Q: What does r2SCAN+rVV10 give for the band of the C-O stretch of CO bonded to Ru (one mode per cell) at the reacting site after the step Ni(CO)4 → Ni(CO)3* + CO* on bare (0001)-oriented Ru (lateral cell size 1.0 nm²) (remark: the product may have lower forms)?
A: The mean bond distance of the stretching bonds is 1.152 Å and the Cartesian interatomic force constant along the bond is 98.1 eV/Å².

Q: What does r2SCAN with HSE06 band edges give for an As atom occupying an O lattice site in inverse spinel Zn$_2$SnO$_4$ (P4$_1$22) (lattice site 8d, neighbors Zn ×3 and Sn ×1 at avg. 2.04 Å, best-case growth for incorporation, element-referenced chemical potentials As: 0 eV, O: -2.62 eV) (remark: an unsure finite-size correction; not checked against measurements)?
A: The ΔE$_f$(q = +6) with the Fermi energy at the VBM is -5.21 eV, the ΔE$_f$(q = +4) with the Fermi energy at the VBM is -3.96 eV, the ΔE$_f$(q = +3) with the Fermi energy at the VBM is -2.79 eV and the E$_{form}$ (E$_F$ at midgap) is 2.12 eV.

Q: What does r2SCAN on HSE06 geometries give for Ca on Al's site next to Mg on Al's site in α-Al2O3 (R-3c) (charge -1, spin 1/2, about C1 symmetry, nucleus: Al with 6 O at 1.82 to 1.98 Å, 1.92 Å from the atom with the most spin)?
A: The ²⁷Al quadrupolar coupling constant is 3.75 MHz and the N↑ − N↓ in the atom's Voronoi cell is -0.007 electrons.

Q: What does rev-vdW-DF2//r2SCAN+rVV10 give for the ligand transfer F* + TiCl4 → Cl* + TiFCl3, which hands Cl to a top In atom (originally bonded to 6 F; already with 2 Cl in place of as many F) on InF3(01-12) (1.17 nm² cell) (remark: not checked against measurements)?
A: The initial-state adsorption energy E$_{ads}$ (negative values indicate binding) is -1.51 eV.

Q: What does r2SCAN+rVV10 give for the band of the bend of OH bonded to two Hf (the higher in wavenumber of 2 such; one mode per cell) at the reacting site before the step O-H* + AlMe3 → O-AlMe2* + CH4 on hydroxylated m-HfO$_2$(-111) with 2.3 terminal and 2.3 bridging OH groups per nm² (lateral cell size 1.3 nm²) (remark: such values missed their lab check in r2SCAN+rVV10)?
A: The harmonic vibrational frequency is 1088 1/cm and the harmonic frequency with H replaced by D is 789 1/cm.

Task: estimate the r2SCAN with HSE06 band edges result for Br on O's site in WO3 (P21/c) (on the 4e site with 2 W neighbours at a mean 1.97 Å, in the growth that favours it most, with chemical potentials relative to the elements of -1.08 eV for Br and -2.3 eV for O) (remark: not checked against measurements).
Answer: ΔE$_f$(q = +3) with the Fermi energy at the VBM -3.23 eV, ΔE$_f$(q = +2) with the Fermi energy at the VBM -1.41 eV, ΔE$_f$(q = +1) with the Fermi energy at the VBM -0.51 eV and E$_{form}$ (E$_F$ at midgap) 1.04 eV

Q: What does ωB97M-V/C-PCM//B3LYP-D4 give for water-induced W–O bond scission in aqueous WO$_2$(OH)-OWO$_2$OH (a molecular model of WO$_3$) (hydrolysis in pure water, 3 additional explicit water molecules) (remark: this method missed its lab check; the change with temperature is unreliable; the metal has fewer neighbors than in many solids, so may react far more easily than its film; the metal may hold too few waters; ωB97M-V's barriers on metals are below measured ones; forms with a further bridge, which can be much lower, were left out)?
A: The log₁₀(k$_{TST}$/s⁻¹) per bond (pure H₂O, 80 °C) is 7.4 and the log₁₀(k$_{TST}$/s⁻¹) per bond (pure H₂O, 160 °C) is 8.2.

Q: What does RPBE//rev-vdW-DF2 give for the reaction Ta((CH3)3CN)(HN(CH3)2)N* → Ta((CH3)3CN)N* + HN(CH3)2* on N-terminated ε-TaN(10-11) (remark: the barrier may be far too high, as the path may not begin at the reactant's lowest pose; the saddle is mainly another motion than the bond's breaking)?
A: The energy barrier for the surface reaction from the adsorbed initial state is 1.24 eV.

Task: estimate the PBEsol result for the band of the Hf-N stretch of NH2 bonded to Hf (the lower in wavenumber of 2 such; one mode per cell) at the reacting site before the step N-HfCl(NH2)2* + NH3 → N-Hf(NH2)3* + HCl (earlier: HfCl4 binds at N-H and loses Cl as HCl, then NH3 replaces the grafted group's Cl with NH2, releasing HCl (twice)) on β-Si$_3$N$_4$(0001) surface terminated with 6.0 NH$_2$ and 6.0 NH per nm² (lateral cell size 1.5 nm²) (remark: not checked against measurements; less sure, as it couples to atoms that were held).
Answer: integrated IR absorption intensity per cell, polarised along the surface normal 4.7 km/mol

Task: estimate the rev-vdW-DF2 result for the band of the skeletal bend at N bonded to two C and two Rh (mixed with the symmetric Rh-N stretch of N bonded to two C and two Rh; rock of CH3 bonded to N; the higher in wavenumber of 2 such; one mode per cell) at the reacting site before the step NMe2* + H* → HNMe2 (earlier: HNMe2 dissociates at a bond to H) on bare (111)-oriented Rh (lateral cell size 1.0 nm²) (remark: not checked against measurements).
Answer: integrated IR absorption intensity per cell, polarised along the surface normal 0.0 km/mol

Task: estimate the r2SCAN+rVV10 result for monoclinic (P21/c) Hf0.5Zr0.5O2 with Ho on 12.5% of the cation sites and compensating vacancies on 3.12% of the O sites (stress-free, one quasi-random Hf14Zr14Ho4O62 cell) (remark: not checked against measurements).
Answer: smallest of the three pseudocubic lattice parameters 5.157 Å, length of the middle pseudocubic axis 5.219 Å and longest pseudocubic lattice parameter 5.310 Å

Q: What does LDA give for Pca2₁ HfO$_2$ with 6.25% Sc on cation sites, compensated by vacancies on 1.56% of O sites ((111) film, ε$_{xx}$ = ε$_{yy}$ = -3%, single SQS cell (Hf$_{30}$Sc$_2$O$_{63}$), lowest unconstrained switching pathway found, 32 f.u. switched) (remark: not checked against measurements; the path passes a structure below both polar states)?
A: The polarisation switching barrier is 18.5 meV per formula unit.

Task: estimate the HSE06 result for the Au-Ga pair (Au$_\text{Si}$–Ga$_\text{Si}$) in Si-I (charge +1, spin 1/2, about Cs symmetry, nucleus: Si with 3 Si at 2.33 to 2.37 Å and 1 Au at 2.44 Å, 4.09 Å from the atom with the most spin, mean of 2 alike) (remark: rough, as it's sensitive to the k-mesh; the isotropic part lacks core polarization).
Answer: smallest-magnitude principal value of the ²⁹Si hyperfine tensor -6.04 MHz, ²⁹Si hyperfine parameter A$_2$ (principal values ordered by magnitude) -7.35 MHz and silicon-29 hyperfine interaction along the principal axis of strongest coupling -35.0 MHz

Task: estimate the HSE06 result for the Be-vacancy pair (Be$_\text{Ga}$–v$_\text{O}$) in beta-Ga$_2$O$_3$ (Ga site: 4-fold O coordination, mean distance 1.84 Å, O site: 3-fold Ga coordination, mean distance 1.91 Å, net moment 1 μB (q = 0) and 0 μB (q = -1), metastable geometry for q = -1) (remark: one charge is never the lowest (negative U); the host also self-traps holes; such barriers missed their lab check, and real ones can be far lower).
Answer: classical h⁺ capture barrier (CCD curve crossing, q$_{initial}$ = -1) 0.74 eV

Q: What does PBE0-D3(BJ) on r2SCAN+rVV10 geometries give for the reaction Zn-O + NH3 → Zn-NH2 + H-O of one molecule with one Zn-O bond in Zn$_2$SiO$_4$ in the amorphous state (single 2.01 Å Zn–O bond, a low-TS, low-product choice, attacked Zn linked to 4 O, leaving O linked to 1 Si and 2 Zn at angles of 94° and 143° to the bond) (remark: a learned potential made the glass; leaves out any barrier to the bond's final parting)?
A: The calculated E$_g$(Γ) at the transition state is 4.83 eV.

Q: What does DD-r2SCAN give for C on O's site next to interstitial Li in α-quartz SiO2 (P3221) (in its lowest form at each charge) (remark: the supercell may bias an open shell's anisotropy; not checked against measurements)?
A: The formation energy sensitivity to equibiaxial tensile strain in the (001) plane for the defect with charge 0, ∂E$_{form}$/∂ε is -51 meV/%, the dE_f/dε for uniaxial stress ∥ [100] (ε > 0 in tension, q = 0, min. over orientations) is -52 meV/% and the highest slope of formation energy vs. tensile strain among defect orientations, uniaxial stress along [100], charge 0 is -1 meV/%.

Task: estimate the LDA on r2SCAN+rVV10 geometries result for a Wulff-shaped particle of zinc blende (F-43m) ZnO (with water at a chemical potential of -1.0 eV from a free molecule's energy at 0 K, from bulk and surface energies alone) (remark: the same calculation in r2SCAN+rVV10 missed its lab check; rough under about 2 nm).
Answer: equivalent sphere diameter below which it is more stable than the wurtzite (P63mc) phase (at that phase's density) 1.1 nm

Q: What does harmonic transition-state theory on optB88-vdW//rev-vdW-DF2 give for the surface reaction AlCl3(ads) + NiCl2(ads) → AlCl4(ads) + NiCl(ads) on Al-terminated Ni2Al3(10-11) (remark: the same calculation in rev-vdW-DF2 missed its lab check on barriers)?
A: The log10 of the forward rate coefficient in s⁻¹ per surface site at 200 °C, for unit coverages of the reactants is 0.5, the log10 of the forward rate coefficient in s⁻¹ per surface site at 300 °C, for unit coverages of the reactants is 2.6, the log10 of the forward rate coefficient in s⁻¹ per surface site at 400 °C, for unit coverages of the reactants is 4.0 and the log10 of the reverse reaction rate per site in s⁻¹ at unit coverages and 300 °C is 7.6.

Task: estimate the RPBE + transition-state theory with a kT/h prefactor result for a vacant O site near the interface of SiO$_2$ on 4H-SiC (0001) and (000-1) (3.1 Å into the amorphous SiO2 from interface 1, the Si face, (0001), of 4H-SiC against SiO2, total charge 0, reaction: Si-Si + a free H atom → Si• + H-Si, or a bridge of H) (remark: one path at one site in one model; the reactants have a lower arrangement; not checked against measurements).
Answer: log10 of the forward rate constant (s⁻¹) from the ZPE-corrected barrier at 125 °C 7.5 and log10 of the forward rate constant (s⁻¹) from the ZPE-corrected barrier at 400 °C 10.0

Q: What does r2SCAN+rVV10 give for Ga+La co-substituted AlN in the zinc blende structure (cation site fractions: Ga 16.7%, La 16.7%) (zero stress, one Al$_{32}$Ga$_8$La$_8$N$_{48}$ special quasirandom structure (SQS))?
A: The Al effective coordination number is 3.9, the mean interatomic distance from Al to its bonded neighbors is 1.912 Å, the La effective coordination number is 4.0, the mean interatomic distance from La to its bonded neighbors is 2.347 Å, the Ga effective coordination number is 4.0 and the mean interatomic distance from Ga to its bonded neighbors is 1.973 Å.

Q: What does r2SCAN+rVV10 give for Si$_{0.5}$Ge$_{0.5}$(100) p(2×2) buckled-dimer surface with 6.5 Cl atoms nm⁻² adsorbed on the initially clean surface (lateral cell area of 1.23 nm²) (remark: one random arrangement of the alloy)?
A: The mean net atomic charge (Bader) before modification, surface Si that gains 1 added Cl neighbors is 0.03 e, the ⟨q$_{Bader}$⟩ after modification, surface Si coordinated by 1 added Cl is 0.94 e, the avg. length of intact Si–Ge/Si–Si back bonds, before modification, surface Si binding 1 added Cl is 2.382 Å and the post-modification mean length of intact back-bonds to Ge and Si at surface Si sites with 1 added Cl is 2.402 Å.

Task: estimate the harmonic transition-state theory on r2SCAN+rVV10//rev-vdW-DF2 result for dissociation of adsorbed cyclo[CH(SiI$_2$)CHCHCHCH] into adsorbed cyclo[CH(SiI)CHCHCHCH] and adsorbed I on the Si/Ti-terminated C54-TiSi$_2$(131) slab (axis convention a < b < c) (remark: the same calculation in rev-vdW-DF2 missed its lab check on barriers).
Answer: 200 °C forward rate constant, log10(k/s⁻¹) 9.9, 300 °C forward rate constant, log10(k/s⁻¹) 10.3, 400 °C forward rate constant, log10(k/s⁻¹) 10.6 and log10 of the reverse reaction rate per site in s⁻¹ at unit coverages and 300 °C 4.4

Task: estimate the PW6B95-D3(BJ)//ωB97X-D3(BJ) result for the gas-phase ligand-exchange reaction WH$_3$Br$_2$ + SiH$_4$ → WH$_4$Br + SiH$_3$Br (remark: not checked against measurements; the saddle lies below the separated products; strong spin-orbit coupling is left out).
Answer: enthalpy of activation at 298 K (doublet pathway, from separated reactants) 49.1 kJ/mol

Q: What does r2SCAN on HSE06 geometries give for the In-vacancy pair (In$_\text{Ga}$–v$_\text{N}$) in α-GaN (charge +2, spin 1/2, about Cs symmetry, nucleus: Ga with 4 N at 1.94 to 1.95 Å, 3.29 Å from the atom with the most spin, mean of 2 alike) (remark: rough, as it's sensitive to the k-mesh; the isotropic part lacks core polarization; in a test radical the isotropic part was over 25% off the all-electron value)?
A: The Fermi contact term for ⁶⁹Ga is 17.8 MHz and the ⁶⁹Ga anisotropic hyperfine parameter b (A∥ = a + 2b) is 1.81 MHz.